DFT results

Within RPBE, the (110) Au2NiPd surface [P4/mmm, #123] (film 8.3 angstroms in thickness) (remark: doubtful) is found to have a density of states within about 0.2 eV of the Fermi level of 1.313 states/eV per atom.
the (10-10) ordered W0.5Mo0.5N surface [P-3m1, #164] (film 4.9 angstroms in thickness) was studied in r2SCAN meta-GGA (remark: doubtful), where its density of states within about 0.2 eV of the Fermi level equals 0.358 states/eV per atom.
Within DFT (PBEsol), the (010) surface of Ta3CN2 [Amm2] (13.7 Å film) is found to have a density of states within about 0.2 eV of the Fermi level of 0.379 states/eV per atom.
Within DFT (PBEsol), SiV [Amm2, #38] is found to have a density of states within about 0.2 eV of the Fermi level of 0.563 states/eV per atom and a mean Fermi velocity of 4.352 10⁵ m/s.
Within optB88-vdW, a sheet of MoNbS4 [Cm, #8] (1L nanosheet) is found to have a density of states within about 0.2 eV of the Fermi level of 0.500 states/eV per atom.
the (001) Al5Co2 surface [C2/m, #12] (film 17.8 angstroms in thickness) was studied in DFT-LDA, where its density of states within about 0.2 eV of the Fermi level equals 0.479 states/eV per atom.
the (110) HfPd2 surface [I4/mmm, #139] (film 9.7 angstroms in thickness) was studied in DFT (PBE), where its density of states within about 0.2 eV of the Fermi level equals 0.551 states/eV per atom.
Within DFT (PBEsol), a (110) film of CuPtZr2 (~9 Å thick, outermost Cu replaced by Au) is found to have a density of states within about 0.2 eV of the Fermi level of 0.888 states/eV per atom.
The (010) surface of NbW [Cmmm] (6.8 Å film) was studied in PBEsol+SOC, where its density of states within about 0.2 eV of the Fermi level equals 1.033 states/eV per atom.
the (11-20) CuSe2Zn surface [R3m, #160] (film 7.8 angstroms in thickness) was studied in DFT (PBE), where its density of states within about 0.2 eV of the Fermi level equals 0.554 states/eV per atom.
Within DFT (PBE), the (11-20) surface of alpha-Zr [P63/mmc] (4.8 Å film) is found to have a density of states within about 0.2 eV of the Fermi level of 1.757 states/eV per atom.
Within DFT-LDA, AlIn6 [C2/m, #12] is found to have a density of states within about 0.2 eV of the Fermi level of 0.450 states/eV per atom.